Calculated properties

NaO₂ (C2/c, No. 15)
functional: HSE06+D3
computed bandgap energy: 2.21 eV

Lu₃GdO₆ (Pm, No. 6)
functional: r2SCAN
ρ: 9.74 g/cm³
E_hull (compound itself excluded from the hull): 34 meV/atom
cohesive energy of the solid: 7.20 eV per atom

TaNbZn4Ga2 (P4/mmm), spin-orbit: if heavy
functional: the bands' velocities (r2SCAN, with PBEsol's spin-orbit correction)
Drude plasma energy at the r2SCAN level, with any correction for the spin-orbit interaction: 5.10 eV

IrBO3 (R-3c)
functional: r2SCAN
formation energy from the elements: -1.60 eV per atom